Relaxed structures from a DFT study of these cases:
- N on Si's site with added H near the interface of nitrided SiO2 on 4H-SiC(11-20)
- N on Si's site near the interface of nitrided SiO2 on 4H-SiC(11-20)

They can include metastable forms and reference structures, such as a clean host or a free molecule. Learned potentials proposed many of the starting structures, and made any amorphous part.

A periodic cell (C68H4N13O60Si106, charge -1), relaxed in r2SCAN:
251
Lattice="10.6618 0 0 0 10.0772 0 0.2082 1.0451 27.3764" pbc="T T T"
Si 2.62 0.177 0.599
C 2.708 2.14 0.561
Si 0.931 2.892 0.639
Si 7.999 0.414 0.728
Si 9.933 5.396 0.688
Si 6.183 7.828 0.716
C 6.286 9.702 0.701
Si 6.251 2.866 0.789
Si 4.57 5.298 0.782
Si 0.919 7.85 0.774
N 0.988 9.615 0.847
N 7.837 2.164 0.91
N 6.195 4.619 0.901
N 0.859 4.655 0.855
N 4.606 7.051 0.904
N 9.991 7.147 0.9
C 0.023 2.14 2.132
C 8.915 4.681 2.128
C 3.6 9.672 2.127
Si 0.058 0.251 2.172
Si 5.358 0.277 2.202
C 5.329 2.16 2.247
Si 3.564 2.758 2.206
Si 8.893 2.79 2.182
C 3.564 4.655 2.221
Si 1.8 5.285 2.21
Si 7.145 5.298 2.206
C 1.855 7.167 2.223
C 7.186 7.185 2.157
Si 3.627 7.766 2.211
Si 8.961 7.812 2.187
C 8.944 9.714 2.157
Si 2.699 0.234 3.714
Si 8.049 0.263 3.74
C 2.674 2.133 3.727
Si 0.898 2.767 3.728
Si 9.801 5.298 3.737
Si 6.277 7.814 3.741
C 0.917 9.702 3.739
C 6.266 9.706 3.727
C 8.044 2.166 3.753
Si 6.251 2.783 3.77
C 0.914 4.66 3.751
C 6.265 4.677 3.764
Si 4.474 5.289 3.768
C 4.496 7.191 3.765
C 9.808 7.199 3.755
Si 0.936 7.808 3.761
Si 5.373 0.257 5.275
Si 10.7 0.255 5.288
C 10.691 2.149 5.277
C 5.361 2.153 5.291
Si 3.579 2.768 5.281
Si 8.917 2.778 5.299
C 3.583 4.658 5.292
C 8.918 4.668 5.28
Si 1.804 5.289 5.294
Si 7.142 5.301 5.303
C 1.816 7.187 5.29
C 7.15 7.195 5.281
Si 3.596 7.814 5.293
Si 8.925 7.816 5.299
C 3.592 9.703 5.261
C 8.923 9.705 5.281
C 2.695 2.152 6.819
C 8.027 2.155 6.834
Si 0.918 2.774 6.826
Si 6.25 2.783 6.834
C 0.919 4.662 6.827
C 6.254 4.672 6.837
Si 4.474 5.296 6.834
Si 9.807 5.297 6.834
C 4.473 7.192 6.824
C 9.807 7.191 6.834
Si 0.92 7.813 6.829
Si 6.253 7.817 6.827
C 0.922 9.703 6.826
C 6.253 9.707 6.808
Si 2.698 10.336 6.816
Si 8.032 10.336 6.83
Si 5.365 10.347 8.347
C 10.694 2.149 8.361
C 5.363 2.167 8.359
Si 3.584 2.782 8.371
Si 8.918 2.774 8.383
C 3.585 4.668 8.363
C 8.919 4.662 8.37
Si 1.805 5.295 8.371
Si 7.146 5.306 8.384
C 1.796 7.191 8.357
C 7.141 7.196 8.357
Si 3.579 7.82 8.362
Si 8.91 7.813 8.381
C 3.584 9.712 8.351
C 8.922 9.702 8.365
Si 10.695 10.333 8.379
C 8.029 2.149 9.919
C 2.693 2.161 9.912
Si 0.911 2.771 9.915
Si 6.256 2.797 9.905
C 0.918 4.659 9.903
C 6.27 4.694 9.926
Si 4.488 5.308 9.899
Si 9.794 5.285 9.93
C 4.48 7.2 9.873
C 9.76 7.18 9.931
Si 0.902 7.806 9.906
Si 6.243 7.838 9.901
C 0.919 9.699 9.92
C 6.258 9.716 9.856
Si 2.695 10.34 9.906
Si 8.036 10.329 9.917
C 10.688 2.136 11.449
C 5.375 2.169 11.417
C 3.632 4.692 11.442
Si 1.837 5.284 11.432
C 1.832 7.187 11.387
Si 3.615 7.832 11.411
C 3.588 9.723 11.429
Si 5.376 10.339 11.382
Si 8.893 2.743 11.491
Si 3.593 2.792 11.459
C 8.9 4.659 11.474
Si 7.117 5.341 11.524
C 7.017 7.297 11.535
Si 8.903 7.808 11.523
C 8.929 9.689 11.455
Si 10.702 10.309 11.492
N 5.98 8.03 12.441
C 6.242 9.525 12.848
C 4.698 7.296 12.892
C 2.671 2.147 13.031
Si 0.894 2.719 13.019
Si 6.262 2.766 12.989
C 0.954 4.622 12.971
Si 4.57 5.337 12.992
Si 9.854 5.277 12.99
C 9.901 7.16 12.99
Si 1.012 7.773 12.966
Si 8.048 10.193 13.044
Si 2.705 10.338 12.996
C 7.997 2.062 13.061
C 6.303 4.656 13.065
C 0.961 9.663 13.075
N 2.149 7.066 14.142
N 5.236 2.066 14.218
N 10.591 1.969 14.32
N 3.569 4.621 14.288
Si 5.359 10.368 14.323
Si 3.683 2.858 14.442
Si 1.959 5.348 14.383
Si 3.707 7.821 14.419
N 9.031 9.536 14.376
Si 8.946 7.739 14.542
C 3.656 9.67 14.465
Si 9.01 2.727 14.554
C 9.065 4.608 14.572
Si 7.305 5.399 14.564
N 7.451 7.042 14.618
Si 10.602 10.296 14.56
H 3.163 10.004 15.386
O 6.377 10.092 15.538
O 1.038 5.099 15.722
H 8.446 2.216 15.823
O 6.484 4.713 15.819
O 9.927 7.099 15.754
Si 10.093 5.471 15.905
O 4.234 7.312 15.873
O 3.166 2.517 15.969
O 0.479 9.884 16.081
Si 6.454 9.99 17.115
O 4.174 4.657 17.151
Si 5.775 4.978 17.217
Si 3.353 3.293 17.393
O 9.63 5.01 17.4
Si 4.716 7.555 17.387
O 5.224 9.074 17.614
O 7.85 9.345 17.556
O 6.448 1.382 17.749
O 5.9 6.506 17.721
Si 0.57 9.935 17.704
O 0.416 1.401 18.146
O 1.922 3.539 18.081
O 6.401 3.965 18.312
O 2.001 9.404 18.251
O 3.505 7.315 18.443
O 4.228 2.436 18.473
O 10.13 9.109 18.584
Si 5.833 2.509 18.699
Si 0.974 2.625 19.014
Si 9.926 4.988 18.977
Si 8.568 9.256 18.988
O 0.488 6.007 19.319
Si 2.804 8.477 19.311
O 10.36 3.506 19.467
O 7.918 7.992 19.763
O 8.666 5.465 19.896
O 8.291 10.546 19.949
O 3.984 9.3 20.054
O 6.283 2.245 20.217
O 1.849 2.124 20.279
O 1.844 7.878 20.48
Si 0.702 6.773 20.727
Si 8.469 6.843 20.741
Si 7.222 1.159 20.956
O 9.935 7.389 21.21
Si 4.585 9.752 21.475
O 6.176 10.102 21.49
Si 2.375 1.806 21.752
O 3.766 1.007 21.86
O 1.065 5.711 21.908
O 7.497 6.615 22.013
O 8.07 1.949 22.101
O 1.188 0.959 22.478
O 4.305 8.559 22.535
O 2.668 3.143 22.63
O 9.695 4.113 22.633
O 7.017 4.211 22.916
Si 8.339 3.267 23.012
Si 0.194 5.151 23.155
Si 6.86 5.79 23.267
O 5.322 6.295 23.541
Si 4.943 7.866 23.841
O 10.194 6.359 23.976
O 6.392 8.522 24.066
Si 1.031 10.833 24.073
Si 2.324 3.379 24.192
O 1.208 4.527 24.24
O 10.143 10.714 24.447
O 8.592 2.782 24.547
O 1.914 9.573 24.525
O 7.702 5.973 24.65
O 1.659 2.047 24.825
O 8.886 8.253 25.046
O 7.565 10.52 25.005
O 3.604 3.747 25.089
Si 9.102 6.654 25.11
O 4.007 8.208 25.136
Si 8.896 1.334 25.188
Si 7.433 8.932 25.201
Si 2.851 9.163 25.776
Si 4.032 4.002 26.623
O 9.528 6.126 26.581
O 6.907 8.408 26.63
O 3.386 10.488 26.616
O 9.154 1.332 26.778
O 5.585 3.486 26.833
H 0.399 3.628 26.778
O 4.099 5.631 26.845
O 1.878 8.369 26.799
H 5.955 11.092 27.186

A periodic cell (C68H4N13O60Si106, net moment 1 μB), relaxed in r2SCAN:
251
Lattice="10.6618 0 0 0 10.0772 0 0.2082 1.0451 27.3764" pbc="T T T"
Si 2.635 0.169 0.602
C 2.724 2.129 0.565
Si 0.948 2.878 0.638
Si 8.017 0.399 0.729
Si 9.95 5.383 0.684
Si 6.198 7.813 0.719
C 6.304 9.687 0.706
Si 6.267 2.851 0.786
Si 4.588 5.284 0.782
Si 0.935 7.84 0.773
N 7.853 2.149 0.911
N 0.875 4.641 0.855
N 6.212 4.603 0.903
N 4.624 7.036 0.912
N 10.009 7.134 0.903
N 1.005 9.603 0.854
C 0.041 2.125 2.135
C 8.934 4.665 2.127
C 3.619 9.656 2.131
Si 0.075 0.236 2.174
Si 5.376 0.26 2.204
C 5.347 2.143 2.249
Si 3.582 2.742 2.206
Si 8.911 2.774 2.178
C 3.582 4.639 2.224
Si 1.819 5.27 2.206
Si 7.164 5.281 2.204
C 1.874 7.151 2.223
C 7.204 7.168 2.163
Si 3.645 7.75 2.213
Si 8.979 7.796 2.186
C 8.962 9.697 2.159
Si 2.72 0.214 3.714
Si 8.069 0.244 3.737
C 2.694 2.114 3.73
Si 0.918 2.748 3.725
Si 9.82 5.279 3.73
Si 6.297 7.795 3.745
C 0.939 9.683 3.743
C 6.287 9.687 3.733
C 8.063 2.147 3.753
Si 6.271 2.763 3.768
C 0.934 4.641 3.751
C 6.284 4.657 3.766
Si 4.493 5.27 3.767
C 4.516 7.171 3.772
C 9.829 7.18 3.755
Si 0.957 7.79 3.758
Si 0.061 0.235 5.285
Si 5.395 0.234 5.277
C 0.05 2.128 5.277
C 5.382 2.13 5.295
Si 3.599 2.746 5.279
Si 8.938 2.757 5.291
C 3.603 4.636 5.294
C 8.937 4.646 5.277
Si 1.825 5.268 5.288
Si 7.163 5.279 5.3
C 1.84 7.165 5.292
C 7.173 7.173 5.296
Si 3.62 7.791 5.297
Si 8.948 7.796 5.291
C 3.615 9.68 5.267
C 8.946 9.684 5.279
C 2.717 2.126 6.823
C 8.048 2.132 6.829
Si 0.94 2.751 6.819
Si 6.27 2.758 6.83
C 0.939 4.64 6.826
C 6.272 4.647 6.837
Si 4.493 5.27 6.832
Si 9.827 5.275 6.82
C 4.502 7.166 6.836
C 9.832 7.169 6.827
Si 0.949 7.79 6.825
Si 6.277 7.793 6.839
C 0.949 9.679 6.827
C 6.279 9.682 6.818
Si 2.724 10.309 6.817
Si 8.056 10.315 6.818
Si 5.389 10.317 8.349
C 5.383 2.136 8.364
C 10.714 2.126 8.359
Si 3.603 2.751 8.369
Si 8.938 2.753 8.366
C 3.602 4.639 8.366
C 8.934 4.641 8.359
Si 1.825 5.27 8.362
Si 7.16 5.274 8.376
C 1.837 7.165 8.357
C 7.168 7.167 8.396
Si 3.615 7.789 8.371
Si 8.942 7.793 8.361
C 3.616 9.678 8.358
C 8.948 9.681 8.355
Si 0.064 10.31 8.37
C 2.712 2.114 9.911
C 8.047 2.132 9.908
Si 0.934 2.746 9.902
Si 6.27 2.751 9.906
C 0.928 4.634 9.895
C 6.271 4.657 9.919
Si 4.489 5.267 9.906
Si 9.815 5.269 9.899
C 4.505 7.164 9.912
C 9.829 7.162 9.884
Si 0.949 7.785 9.891
Si 6.27 7.81 9.933
C 0.957 9.675 9.918
C 6.288 9.683 9.869
Si 2.734 10.299 9.907
Si 8.068 10.316 9.893
C 5.394 2.097 11.436
C 10.706 2.132 11.44
C 3.603 4.611 11.423
C 8.904 4.655 11.447
Si 1.827 5.253 11.426
C 1.831 7.16 11.403
Si 8.999 7.817 11.425
C 8.976 9.699 11.423
Si 5.419 10.249 11.414
Si 3.593 2.727 11.456
Si 8.918 2.751 11.457
Si 7.121 5.309 11.476
Si 3.616 7.768 11.456
C 3.622 9.667 11.454
Si 10.743 10.312 11.47
C 7.175 7.279 11.551
C 9.914 7.179 12.943
N 6.606 7.882 12.865
C 6.403 9.492 12.911
C 2.667 2.113 13.039
C 8.014 2.113 13.029
Si 0.894 2.72 13.009
Si 6.248 2.742 12.983
C 0.922 4.617 12.974
C 6.223 4.649 13.01
Si 4.43 5.261 12.992
Si 9.839 5.292 12.951
C 4.356 7.08 12.998
Si 1.012 7.78 12.976
Si 2.725 10.309 13.005
Si 8.113 10.286 12.985
C 0.968 9.674 13.078
N 7.305 7.267 14.061
N 5.243 2.04 14.236
N 10.569 2.026 14.325
N 3.469 4.566 14.322
N 1.98 7.091 14.277
N 9.043 9.609 14.332
Si 5.387 10.324 14.345
Si 1.861 5.347 14.421
Si 7.179 5.475 14.379
Si 8.94 7.865 14.369
Si 3.654 2.811 14.47
Si 8.971 2.784 14.524
C 8.941 4.703 14.516
Si 3.585 7.781 14.488
C 3.668 9.639 14.474
Si 10.623 10.35 14.563
H 3.201 10.024 15.391
O 6.382 10.027 15.567
O 0.852 5.16 15.718
O 9.516 7.121 15.718
H 8.395 2.296 15.796
O 6.444 5.126 15.773
Si 9.912 5.519 15.896
O 4.173 7.298 15.927
O 3.18 2.467 16.009
O 0.455 9.91 16.082
O 4.161 4.669 17.097
Si 5.732 5.085 17.204
Si 6.392 9.989 17.154
Si 3.355 3.304 17.407
O 9.495 5.095 17.403
Si 4.608 7.597 17.45
O 5.115 9.123 17.625
O 7.765 9.316 17.605
O 6.409 1.403 17.723
Si 0.528 9.988 17.717
O 5.796 6.567 17.836
O 0.363 1.458 18.122
O 1.914 3.565 18.061
O 6.445 3.989 18.146
O 1.953 9.475 18.285
O 4.248 2.52 18.518
O 3.38 7.348 18.468
O 10.081 9.142 18.561
Si 5.864 2.573 18.666
Si 0.938 2.675 18.999
Si 9.856 5.047 18.977
Si 8.531 9.278 19.017
O 0.415 6.071 19.308
O 10.321 3.564 19.419
Si 2.727 8.528 19.353
O 7.886 8.03 19.812
O 8.606 5.496 19.917
O 8.286 10.593 19.941
O 3.942 9.315 20.066
O 6.365 2.361 20.171
O 1.797 2.171 20.27
O 1.766 7.932 20.513
Si 0.648 6.799 20.742
Si 8.424 6.867 20.783
Si 7.223 1.226 20.944
O 9.89 7.406 21.247
O 6.144 10.184 21.433
Si 4.564 9.8 21.47
Si 2.342 1.845 21.741
O 3.742 1.059 21.827
O 1.033 5.714 21.891
O 7.456 6.631 22.043
O 8.059 1.974 22.116
O 1.176 0.974 22.468
O 4.318 8.61 22.539
O 2.638 3.176 22.621
O 9.686 4.118 22.647
O 7.003 4.223 22.948
Si 8.329 3.283 23.04
Si 0.183 5.161 23.161
Si 6.835 5.8 23.302
O 5.299 6.315 23.559
Si 4.945 7.895 23.841
O 10.176 6.37 23.972
O 6.401 8.536 24.061
Si 1.022 10.847 24.064
Si 2.315 3.398 24.192
O 1.21 4.558 24.246
O 10.134 10.721 24.434
O 1.91 9.593 24.523
O 8.587 2.79 24.57
O 7.687 5.989 24.677
O 1.643 2.066 24.815
O 7.561 10.527 25.025
O 3.604 3.744 25.088
Si 9.098 6.662 25.119
O 4.01 8.23 25.134
O 8.892 8.263 25.058
Si 8.898 1.336 25.196
Si 7.436 8.937 25.206
Si 2.85 9.176 25.769
Si 4.044 3.991 26.62
O 9.539 6.121 26.581
O 6.909 8.396 26.63
O 3.394 10.494 26.615
O 9.176 1.319 26.783
O 5.597 3.472 26.833
H 0.413 3.613 26.78
O 4.114 5.62 26.848
O 1.889 8.369 26.794
H 5.972 11.077 27.192

A periodic cell (C68H4N13O60Si106, net moment 1 μB), relaxed in r2SCAN:
251
Lattice="10.6618 0 0 0 10.0772 0 0.2082 1.0451 27.3764" pbc="T T T"
Si 2.622 0.178 0.595
C 2.711 2.142 0.561
Si 0.935 2.894 0.636
Si 8.003 0.415 0.724
Si 9.936 5.397 0.683
Si 6.186 7.829 0.714
C 6.289 9.703 0.702
Si 6.255 2.868 0.787
Si 4.573 5.3 0.779
Si 0.921 7.852 0.773
N 0.991 9.616 0.85
N 7.84 2.165 0.913
N 6.198 4.621 0.904
N 0.861 4.656 0.857
N 4.61 7.052 0.908
N 9.994 7.148 0.904
C 0.027 2.142 2.134
C 8.918 4.683 2.129
C 3.603 9.674 2.129
Si 0.06 0.253 2.169
Si 5.36 0.278 2.199
C 5.333 2.162 2.249
Si 3.567 2.759 2.202
Si 8.897 2.792 2.179
C 3.567 4.657 2.222
Si 1.803 5.287 2.207
Si 7.149 5.3 2.204
C 1.858 7.168 2.225
C 7.188 7.187 2.162
Si 3.63 7.768 2.208
Si 8.963 7.814 2.185
C 8.946 9.715 2.158
Si 2.702 0.235 3.709
Si 8.053 0.264 3.736
C 2.677 2.135 3.728
Si 0.901 2.768 3.724
Si 9.804 5.299 3.732
Si 6.28 7.815 3.74
C 0.921 9.703 3.741
C 6.269 9.707 3.73
C 8.048 2.167 3.755
Si 6.255 2.784 3.767
C 0.917 4.661 3.753
C 6.268 4.678 3.767
Si 4.477 5.291 3.765
C 4.499 7.192 3.768
C 9.811 7.2 3.758
Si 0.938 7.81 3.758
Si 0.041 0.257 5.284
Si 5.376 0.258 5.271
C 5.364 2.154 5.294
C 10.694 2.151 5.279
Si 3.582 2.769 5.277
Si 8.921 2.779 5.295
C 3.586 4.659 5.294
C 8.921 4.669 5.283
Si 1.807 5.29 5.29
Si 7.146 5.301 5.3
C 1.819 7.188 5.293
C 7.154 7.196 5.29
Si 3.598 7.815 5.288
Si 8.928 7.818 5.295
C 3.595 9.705 5.264
C 8.926 9.706 5.282
Si 2.7 0.261 6.81
Si 8.036 0.261 6.823
C 2.698 2.154 6.823
C 8.03 2.156 6.836
Si 0.921 2.775 6.821
Si 6.253 2.784 6.83
C 0.921 4.663 6.829
C 6.257 4.673 6.841
Si 4.476 5.296 6.829
Si 9.81 5.297 6.829
C 4.478 7.194 6.828
C 9.809 7.192 6.837
Si 0.923 7.815 6.824
Si 6.255 7.819 6.826
C 0.925 9.705 6.828
C 6.257 9.707 6.813
Si 5.365 10.35 8.339
C 5.364 2.167 8.363
C 10.697 2.151 8.364
Si 3.585 2.783 8.367
Si 8.921 2.775 8.377
C 3.586 4.671 8.365
C 8.922 4.663 8.373
Si 1.805 5.296 8.367
Si 7.149 5.299 8.381
C 1.799 7.192 8.36
C 7.149 7.193 8.376
Si 3.578 7.823 8.352
Si 8.922 7.816 8.377
C 3.586 9.713 8.354
C 8.924 9.704 8.366
Si 10.699 10.335 8.373
C 2.696 2.162 9.916
C 8.03 2.15 9.92
Si 0.912 2.773 9.913
Si 6.258 2.79 9.903
C 0.92 4.661 9.907
C 6.267 4.69 9.929
Si 4.486 5.304 9.893
Si 9.796 5.285 9.927
C 4.481 7.203 9.876
C 9.77 7.182 9.934
Si 0.913 7.81 9.903
Si 6.237 7.841 9.883
C 0.921 9.701 9.923
C 6.258 9.714 9.861
Si 2.694 10.344 9.899
Si 8.041 10.333 9.908
C 5.38 2.157 11.43
C 3.633 4.69 11.441
Si 1.835 5.277 11.433
C 1.842 7.185 11.399
Si 3.609 7.837 11.398
C 3.587 9.721 11.433
Si 5.366 10.337 11.373
C 10.688 2.142 11.452
Si 8.893 2.744 11.488
Si 3.589 2.786 11.462
C 8.897 4.664 11.476
Si 7.112 5.321 11.515
Si 8.921 7.821 11.51
C 8.931 9.695 11.45
Si 10.706 10.317 11.488
C 7.01 7.299 11.564
N 6.097 7.951 12.637
C 4.724 7.3 12.91
C 6.244 9.496 12.863
C 2.669 2.15 13.035
Si 0.89 2.722 13.022
Si 6.261 2.758 12.997
C 0.951 4.625 12.976
Si 4.561 5.319 12.987
Si 9.851 5.277 12.991
C 9.897 7.163 12.986
Si 1.012 7.782 12.969
Si 8.061 10.205 13.034
Si 2.7 10.343 13.002
C 7.995 2.063 13.063
C 6.297 4.651 13.062
C 0.956 9.669 13.076
N 2.148 7.075 14.144
N 5.232 2.066 14.226
N 10.585 1.975 14.324
N 3.564 4.629 14.288
Si 5.347 10.375 14.344
Si 1.951 5.355 14.39
Si 3.694 7.834 14.439
N 9.023 9.54 14.367
Si 3.676 2.861 14.453
Si 8.944 7.754 14.524
C 3.646 9.678 14.476
Si 9.004 2.729 14.562
C 9.053 4.616 14.573
Si 7.291 5.382 14.553
N 7.426 7.05 14.556
Si 10.601 10.302 14.569
H 3.148 10.015 15.394
O 6.392 10.076 15.524
O 1.02 5.126 15.721
H 8.435 2.22 15.828
O 6.477 4.738 15.819
O 9.86 7.096 15.756
Si 10.072 5.47 15.919
O 4.256 7.301 15.859
O 3.157 2.524 15.972
O 0.472 9.877 16.078
O 4.169 4.659 17.145
Si 6.456 9.991 17.112
Si 5.768 4.983 17.228
Si 3.346 3.296 17.405
O 9.612 5.007 17.404
Si 4.712 7.558 17.389
O 5.213 9.081 17.589
O 7.845 9.341 17.554
O 6.438 1.393 17.717
O 5.899 6.513 17.721
Si 0.568 9.938 17.712
O 0.414 1.406 18.131
O 1.913 3.543 18.08
O 2.001 9.408 18.247
O 6.402 3.963 18.304
O 3.489 7.316 18.42
O 4.227 2.438 18.473
O 10.125 9.106 18.576
Si 5.834 2.506 18.696
Si 0.966 2.624 19.017
Si 9.913 4.985 18.988
Si 8.565 9.251 18.992
O 0.476 6.004 19.314
Si 2.8 8.475 19.311
O 10.347 3.5 19.461
O 7.912 7.986 19.756
O 8.652 5.462 19.898
O 8.289 10.544 19.942
O 3.994 9.278 20.047
O 6.288 2.235 20.206
O 1.842 2.12 20.274
O 1.835 7.874 20.47
Si 0.694 6.77 20.726
Si 8.46 6.842 20.747
Si 7.223 1.153 20.959
O 9.929 7.39 21.204
Si 4.586 9.742 21.472
O 6.176 10.094 21.483
Si 2.373 1.801 21.75
O 3.764 1.001 21.836
O 1.059 5.706 21.901
O 7.49 6.617 22.016
O 8.068 1.947 22.099
O 1.19 0.953 22.475
O 4.304 8.556 22.536
O 2.672 3.136 22.625
O 9.695 4.108 22.629
O 7.016 4.209 22.913
Si 8.338 3.265 23.013
Si 0.193 5.146 23.154
Si 6.856 5.786 23.271
O 5.319 6.292 23.546
Si 4.942 7.864 23.843
O 10.193 6.354 23.974
O 6.391 8.521 24.067
Si 1.031 10.83 24.071
Si 2.327 3.375 24.187
O 1.211 4.524 24.235
O 10.144 10.712 24.446
O 8.591 2.78 24.547
O 1.914 9.571 24.526
O 7.701 5.969 24.652
O 1.662 2.044 24.822
O 8.887 8.25 25.045
O 7.566 10.517 25.011
O 3.606 3.745 25.087
Si 9.102 6.65 25.107
O 4.009 8.206 25.14
Si 8.897 1.332 25.187
Si 7.434 8.929 25.2
Si 2.853 9.162 25.774
Si 4.036 4.002 26.619
O 9.53 6.125 26.581
O 6.913 8.405 26.633
O 3.388 10.487 26.618
O 9.159 1.334 26.778
O 5.588 3.486 26.835
H 0.399 3.628 26.778
O 4.102 5.631 26.846
O 1.882 8.369 26.803
H 5.958 11.092 27.186
